Simulation summary

At the DFT-PBEsol level, BaSrZn4In2Ga2 (Amm2) shows a theoretical band gap of 0.0 eV.
According to DFT-PBEsol, tetragonal Nb2TaMo2 (I4/mmm) has a theoretical band gap of 0.0 eV.
At the CAM-B3LYP level, In2Al3P2Sb3 (R3m) (at 2 GPa) shows a theoretical band gap of 3.0 eV.
At the WC level, tetragonal MgAgZn2 (I4/mmm) shows a theoretical band gap of 0.0 eV.